DFT results

r2SCAN gives the (110) face of ruthenium platinum phosphide RuPtP (F-43m, No. 216) (11.8 Å thick) an E_vac − EF of 4.89 eV.

PBEsol gives a neutral Sr vacancy (4-fold site) in Sr5Ag3 (Fmmm) (32-atom cell, Sr-rich) a defect formation energy of 0.89 eV.

PBEsol gives lutetium scandium oxide(11-20) surface (P63/mmc, No. 194) (7.0 Å thick) an ionization potential (IP) of 4.86 eV.

AM05 gives a neutral Ag vacancy in Rb2AgAuH6 (I4/mmm) (40-atom cell) a total spin magnetic moment of the cell of 1 μ_B and a maximum site-projected spin moment of 0.204 μ_B.

r2SCAN predicts that the point defect Pb_Mo (next to 9 Mo, 2 Ta and 3 Ti) in Ti-Ta-Mo compound Ti3TaMo8 (Immm, No. 71) (1 in every 24 substituted) has a substitution energy of 2.06 eV.

PBEsol gives CaMgSi2P4 (I-4) (remark: doubtful) a conduction-band effective mass of 0.29 m₀.

HSE06 gives the magnesium scandium indium sulfide MgScInS4 (Imma, No. 74) a theoretical max. energy gap near EF of 1.705 eV and a theoretical energy of the lowest unoccupied state relative to the highest occupied state of 1.705 eV.

HSE06 predicts that the point defect Rh_Ge[0] (site 3 of 3) in strontium rhodium palladium germanide Sr2Rh3PdGe4 (P-4m2, No. 115) (cell size N_atoms = 30) has an average DOS within approximately ±0.4 eV of the Fermi level of 0.457 states/eV per atom.

vdW-DF3-opt1 gives cubic tin(IV) oxide (Pa-3, No. 205) a theoretical Eg of 0.73 eV. Measurements on SnO2 (P42/mnm) find a band gap of 3.5 eV (n-type electrode).

HSE06 gives the strontium platinum gallium germanide Sr3PtGa3Ge2 (P-62m, No. 189) (remark: doubtful) an average DOS within approximately ±0.2 eV of the Fermi level of 0.303 states/eV per atom.

PBEsol predicts that a neutral H vacancy (site 1 of 2) in HfTeH2 (R3m) (64-atom cell, from the pure elements) has a defect formation energy of 0.38 eV.

r2SCAN gives the point defect Te_i[0] in Y8GeP3Te4 (R-3m, No. 166) (cell size N_atoms = 32) a maximum change in position of a host atom of 2.674 angstrom.